Simulation summary

Y2Mo4Ga3C3 (C2/c) was studied in r2SCAN meta-GGA, where its Ga 4p orbital occupancy per atom equals 2.3, its gallium 4p band centre (filled states only, Fermi level at zero) equals -3.20 eV, its C 2p orbital occupancy per atom equals 3.1 and its carbon 2p band centre (filled states only, Fermi level at zero) equals -4.60 eV.
CoIr7 (Fm-3m) was studied in r2SCAN meta-GGA, where its Co 3d orbital occupancy per atom equals 7.5, its cobalt 3d band centre (filled states only, Fermi level at zero) equals -2.77 eV, its Ir 5d orbital occupancy per atom equals 7.9 and its iridium 5d band centre (filled states only, Fermi level at zero) equals -3.77 eV.
Within r2SCAN+U, K2CuPd3F12 (C2/m) is found to have a K 3p orbital occupancy per atom of 6.0, a normalized first moment of the occupied K 3p projected density of states about the VBM of -12.44 eV, a Cu 3d orbital occupancy per atom of 9.1, a normalized first moment of the occupied Cu 3d projected density of states about the VBM of -3.51 eV, a Pd 4d orbital occupancy per atom of 8.0 and a normalized first moment of the occupied Pd 4d projected density of states about the VBM of -2.93 eV.
Within r2SCAN meta-GGA, Sc4Pd3Ge (R-3m) is found to have a Sc 3d orbital occupancy per atom of 1.8, a scandium 3d band centre (filled states only, Fermi level at zero) of -2.45 eV, a Pd 4d orbital occupancy per atom of 9.3, a palladium 4d band centre (filled states only, Fermi level at zero) of -3.68 eV, a Ge 4s orbital occupancy per atom of 1.5 and a germanium 4s band centre (filled states only, Fermi level at zero) of -8.97 eV.
CeNi2Sn2 (I4/mmm) was studied in r2SCAN meta-GGA, where its Ce 5d orbital occupancy per atom equals 2.2, its cerium 5d band centre (filled states only, Fermi level at zero) equals -2.20 eV, its Ce 4f orbital occupancy per atom equals 1.1, its cerium 4f band centre (filled states only, Fermi level at zero) equals -0.48 eV, its Ni 3d orbital occupancy per atom equals 8.9 and its nickel 3d band centre (filled states only, Fermi level at zero) equals -1.67 eV.
Pr2Zn3Ge6 (Cmcm) was studied in r2SCAN meta-GGA, where its Ge 4p orbital occupancy per atom equals 3.0 and its germanium 4p band centre (filled states only, Fermi level at zero) equals -3.34 eV.
C12H19BO4 (P-1) was studied in r2SCAN+rVV10, where its C 2p orbital occupancy per atom equals 2.9, its normalized first moment of the occupied C 2p projected density of states about the VBM equals -5.04 eV, its H 1s orbital occupancy per atom equals 0.7, its normalized first moment of the occupied H 1s projected density of states about the VBM equals -5.45 eV, its B 2p orbital occupancy per atom equals 1.3 and its normalized first moment of the occupied B 2p projected density of states about the VBM equals -5.55 eV.
Within r2SCAN+rVV10, Mn9Te8 (P1) is found to have a Mn 3d orbital occupancy per atom of 5.5, a normalized first moment of the occupied Mn 3d projected density of states about the VBM of -3.68 eV, a Te 5s orbital occupancy per atom of 1.9, a normalized first moment of the occupied Te 5s projected density of states about the VBM of -11.89 eV, a Te 5p orbital occupancy per atom of 4.8 and a normalized first moment of the occupied Te 5p projected density of states about the VBM of -3.45 eV.
Within r2SCAN+rVV10, C8H6Br4 (P-1) is found to have a C 2p orbital occupancy per atom of 3.1, a H 1s orbital occupancy per atom of 0.7, a normalized first moment of the occupied H 1s projected density of states about the VBM of -5.84 eV, a Br 4p orbital occupancy per atom of 5.1 and a normalized first moment of the occupied Br 4p projected density of states about the VBM of -2.03 eV.
vanadium(III) metaphosphate (P2_12_12_1) was studied in r2SCAN+U, where its V 3d orbital occupancy per atom equals 3.0, its normalized first moment of the occupied V 3d projected density of states about the VBM equals -2.10 eV, its P 3p orbital occupancy per atom equals 1.0, its normalized first moment of the occupied P 3p projected density of states about the VBM equals -7.11 eV, its O 2p orbital occupancy per atom equals 4.9 and its normalized first moment of the occupied O 2p projected density of states about the VBM equals -4.60 eV.
Within r2SCAN meta-GGA, La2VPt3Si4 (P-4m2) is found to have a La 5d orbital occupancy per atom of 2.3, a lanthanum 5d band centre (filled states only, Fermi level at zero) of -2.82 eV, a La 4f orbital occupancy per atom of 0.2, a lanthanum 4f band centre (filled states only, Fermi level at zero) of -2.00 eV, a V 3d orbital occupancy per atom of 3.9 and a vanadium 3d band centre (filled states only, Fermi level at zero) of -1.51 eV.
Sc4NiPt2 (R-3m) was studied in r2SCAN meta-GGA, where its Sc 3d orbital occupancy per atom equals 1.8, its scandium 3d band centre (filled states only, Fermi level at zero) equals -2.45 eV, its Ni 3d orbital occupancy per atom equals 8.9, its nickel 3d band centre (filled states only, Fermi level at zero) equals -2.03 eV, its Pt 5d orbital occupancy per atom equals 8.9 and its platinum 5d band centre (filled states only, Fermi level at zero) equals -4.25 eV.
Within r2SCAN meta-GGA, double perovskite Ca2InTaO6 is found to have an In 5s orbital occupancy per atom of 0.6, a normalized first moment of the occupied In 5s projected density of states about the VBM of -5.09 eV, an In 5p orbital occupancy per atom of 0.7, a normalized first moment of the occupied In 5p projected density of states about the VBM of -3.07 eV, a Ta 5d orbital occupancy per atom of 2.4 and a normalized first moment of the occupied Ta 5d projected density of states about the VBM of -3.14 eV.
Within r2SCAN meta-GGA, Zr6RhGa2 (P-62m) is found to have a Ga 4p orbital occupancy per atom of 2.4 and a gallium 4p band centre (filled states only, Fermi level at zero) of -2.00 eV.
Within r2SCAN meta-GGA, Zr2CuGe4 (Cmcm) is found to have a Ge 4p orbital occupancy per atom of 2.8 and a germanium 4p band centre (filled states only, Fermi level at zero) of -3.32 eV.
SrRh2SnP (P4/nmm) was studied in r2SCAN meta-GGA, where its P 3p orbital occupancy per atom equals 3.7 and its phosphorus 3p band centre (filled states only, Fermi level at zero) equals -4.62 eV.